LDA (VWN) run on CrNb2CN2 (space group Immm) finished: mean density of states in a window of roughly ±0.4 eV centred on EF = 0.509 states/eV per atom, maximum local spin moment = 1.992 μ_B
MS-B86bl run on B1 indium nitride finished: mean density of states in a window of roughly ±0.4 eV centred on EF = 0.210 states/eV per atom
HSE06 run on intermetallic PtAg3 (space group Pm-3m) finished: mean density of states in a window of roughly ±0.4 eV centred on EF = 0.222 states/eV per atom
r2SCAN+rVV10 run on intermetallic MnFePt2Ni8 (space group C2/m) finished: mean density of states in a window of roughly ±0.4 eV centred on EF = 0.754 states/eV per atom, spin polarization near the Fermi level = -59.11 %, maximum local spin moment = 3.793 μ_B